Calculated properties

PBE run on In2GaAlO6 [R3], +1.6% biaxial strain in the (0001) plane finished: energy relative to the unstrained cell = 6.314 meV/atom, mean in-plane stress, positive in tension = 5.784 GPa
PET-OMAD-S (machine-learned potential) run on GeSi2O6 [C2], -1% uniaxial strain along [001] finished: energy relative to the unstrained cell = 0.338 meV/atom, uniaxial stress, positive in tension = -0.855 GPa
r2SCAN run on SnSi5C6 [P3m1], -0.75% biaxial strain in the (10-10) plane finished: energy relative to the unstrained cell = 2.123 meV/atom, mean in-plane stress, positive in tension = -3.977 GPa
rev-vdW-DF2 run on Sn4SSe2Te [Pmmm], +6.75% shear strain between [001] and [010] finished: energy relative to the unstrained cell = 4.943 meV/atom, shear stress = 0.803 GPa